DFT results

rhombohedral KPb3 (space group #166) by PET-OMAD-S (machine-learned potential) (remark: without LO-TO splitting) → ω_max(Γ) 129 cm^-1